DFT results

Crystal  Symmetry  Theory  Absorption cross section per particle volume (C$_{abs}$/V) for a small sphere immersed in water, 400 to 700 nm [μm²/μm³]  Absorption cross section per particle volume (C$_{abs}$/V) for a small sphere immersed in water, 700 to 1350 nm [μm²/μm³]
BaNi$_{2}$Sn$_{2}$  No. 12  r²SCAN  24  7.0
PdCu$_{2}$Ag  No. 65  r²SCAN  22  4.4
BaAg4Al4  P42/nmc  r²SCAN  15  5.5
HfCoZn  No. 63  r²SCAN  13  5.7
Nb$_{2}$MoRu  No. 123  r²SCAN  9.4  2.3
LaIrSn  P-62m  r²SCAN  11  5.5
BaLaIr4Ge4  P4/mmm  r²SCAN  15  6.3
LaInGe  No. 63  r²SCAN  13  4.0
Zr$_{2}$TiIr$_{2}$In$_{3}$  No. 38  r²SCAN  13  3.6
ScZn$_{2}$Al  No. 40  r²SCAN  16  4.7
Hf$_{2}$AuP  No. 166  r²SCAN  16  4.1
Sc$_{2}$MgCu$_{3}$  No. 164  r²SCAN  29  6.0
CaCuGa$_{5}$  No. 123  r²SCAN  9.6  2.9
Ca$_{3}$LaPt$_{4}$  No. 123  r²SCAN  24  4.9
CrFeB$_{2}$  No. 26  r²SCAN  14  4.0
Sr2Ir3AgGa4  P-4m2  r²SCAN  20  5.1
Sn$_{2}$SbSe  No. 99  r2SCAN+rVV10  12  2.9
K$_{2}$Pd$_{3}$Tl  No. 166  r²SCAN  22  7.4
LaYCoCu  No. 38  r²SCAN  19  5.9
CaAu$_{8}$Bi$_{3}$  No. 160  r²SCAN  12  3.5
LaHfGe$_{3}$  No. 194  r²SCAN  12  4.3
MgPt$_{2}$In  No. 123  r²SCAN  18  5.9
Sr$_{3}$LaFe$_{4}$O$_{12}$  No. 229  r2SCAN+U  11  20
SrZnGa3  I-4m2  r²SCAN  11  6.4
Hf$_{3}$Zr$_{3}$GeSb$_{2}$  No. 189  r²SCAN  17  3.4
SrMg$_{4}$Zn  No. 51  r²SCAN  13  3.5
LaSc$_{2}$Ga$_{3}$  No. 123  r²SCAN  14  3.8
VFe$_{5}$  No. 123  r²SCAN  11  4.7
Ir$_{2}$Al$_{5}$  No. 66  r²SCAN  13  6.7
YRh  Cmcm  r²SCAN  13  3.8
Ti$_{4}$PdIn  No. 123  r²SCAN  14  4.0
CrCl$_{2}$F$_{4}$  No. 12  r2SCAN+rVV10  5.0  20